{"compound": "InZnTi4N2", "space_group": "P-6m2, #187", "method": "OFR2", "density of states within about 0.4 eV of the Fermi level [states/eV per atom]": 0.470}
{"compound": "SnNiMn", "space_group": "F-43m, #216", "method": "PBEsol+DMFT", "largest lasting moment of a d shell in the paramagnet [μB]": 3.607, "largest instantaneous moment of a d shell [μB]": 3.752}
{"compound": "HoLiSe2 (11-20) surface", "space_group": "R-3m, #166", "system": "4.0 Å film", "method": "HSE06 hybrid DFT", "largest spin moment on one atom [μB]": 3.963}
{"compound": "Bi2FeMgO6", "space_group": "R3, #146", "method": "DFT (PBEsol)", "remark": "doubtful: the cell isn't fully relaxed", "density of states within about 0.4 eV of the Fermi level [states/eV per atom]": 0.334, "spin polarisation near the Fermi level [%]": -98.30, "largest spin moment on one atom [μB]": 1.543}